Computed values

## trigonal Al5InAs6 [P-31m]
DFT-PBEsol results
electronic density of states near the Fermi level (within about 0.4 eV): 0.320 states/eV per atom

## trigonal In3TeSeS [P3m1]
DFT-r2SCAN results
polarization-averaged intraband plasma energy: 3.649 eV
intraband plasma frequency ω_p (E ∥ ab): 3.479 eV
ω_p ∥ c: 3.968 eV
direction-averaged resistivity scaling figure of merit (ρ_0λ): 24.59 10⁻¹⁶ Ω m²
ρλ perpendicular to the c-axis: 26.83 10⁻¹⁶ Ω m²
ρλ product along [001]: 21.08 10⁻¹⁶ Ω m²

## hexagonal TiGe2C3 [P6_3mc]
DFT-PBEsol results
m_e*: 0.68 mₑ

## orthorhombic Mg3HgO4 [Cmmm]
SevenNet-l3i5 (machine-learned potential) results
G_VRH: 51.75 GPa
E_Hill: 139.4 GPa
isotropic Poisson ratio (VRH): 0.347
longitudinal wave velocity of the polycrystalline aggregate: 5.960 km/s
polycrystalline transverse sound velocity: 2.882 km/s
θ_D from the mean sound velocity: 430.5 K

## monoclinic CuNiGe3O8 [Cm], -1.5% (100) biaxial strain
DFT-HSE06 results
remark: doubtful: two programs disagree under PBEsol
magnetic moment per atom: 0.23 μB per atom

## ZnSnSeO6 [P312]
DFT-PBEsol results
remark: without LO-TO splitting
maximum zone-center phonon frequency (no LO-TO splitting): 639 cm⁻¹

## orthorhombic TiTaMo2 [Pmmm]
DFT-PBEsol results
room-temperature resistivity: 15.4 μΩ cm

## tetragonal SrTa2Si2C [P4/mmm]
DFT-PBEsol results
electronic density of states near the Fermi level (within about 0.2 eV): 0.436 states/eV per atom
G_VRH: 86.47 GPa
E_Hill: 216.4 GPa
C11: 327.2 GPa
C12: 105.3 GPa
C13: 65.20 GPa

## CaYRh2 [P4/mmm]
DFT-r2SCAN results
room-temperature resistivity: 3.9 μΩ cm

## monoclinic RbNaSb2S4 [C2]
DFT-r2SCAN results
⟨d_NN⟩ (Na site, 6-fold coordination): 3.183 Å

## rhombohedral BeCu4S4Te [R3m]
r2SCAN+D4 results
average volume per atom: 17.7 Å3/atom

## rhombohedral Cd4Hg3S6Se [R3m], at 1 gigapascals
Stillinger-Weber (force field) results
average volume per atom: 25.0 Å3/atom

## cubic Sc3GeC [Pm-3m]
DFT-PBEsol results
average volume per atom: 17.0 Å3/atom

## tetragonal Zn4Si [I-42m]
DFT (LDA) results
electronic density of states near the Fermi level (within about 0.2 eV): 0.294 states/eV per atom

## tetragonal SnGe3Si6 [I-4m2]
DFT-HSE06 results
E_f: 0.07 eV/atom

## monoclinic CsTlPdS2 [Cm]
PBEsol+DMFT results
max. long-lived d moment (PM state): 0.000 μ_B
largest instantaneous d-shell magnetic moment: 0.821 μ_B

## rhombohedral LuScAsTe [R3m]
DFT-PBEsol results
lowest ω_opt(Γ) (< 0 if imaginary): 110.1 cm⁻¹
phonon-limited in-plane resistivity ρ_ab at room temperature: 24.21 μΩ cm
phonon-limited resistivity along the c axis at room temperature: 110.7 μΩ cm
electron-phonon mass enhancement parameter λ: 0.248
electron mean free path (EMFP) at room temperature: 6.670 nm

## orthorhombic CaLaAgSeTe2 [Cmcm]
PET-OMat-S (machine-learned potential) results
incompressibility: 41 GPa

## Fr5CuO2Te [P4/mmm], -3% biaxial strain in the (110) plane
HISS results
theoretical energy band gap: 1.99 eV

## cubic LiScNiSi [F-43m]
rVV10 results
theoretical E_g (direct): 1.023 eV

## cubic TaNb2Ru [F-43m], at the lattice parameters of TaV2Ru
DFT-HSE06 results
electronic density of states near the Fermi level (within about 0.2 eV): 0.439 states/eV per atom
avg. Fermi velocity v_F: 6.446 10⁵ m/s

## orthorhombic NbWAu2 [Pmmm]
DFT-PBEsol results
isotropic Poisson ratio (VRH): 0.346
longitudinal wave velocity of the polycrystalline aggregate: 4.461 km/s
polycrystalline transverse sound velocity: 2.166 km/s
θ_D from the mean sound velocity: 285.1 K

## rhombohedral Eu4CdSTe4 [R3m]
LDA+U results
magnetic moment per atom: 2.80 μB per atom

## LaS2 [C2/m]
MGGAC results
theoretical energy band gap: 2.53 eV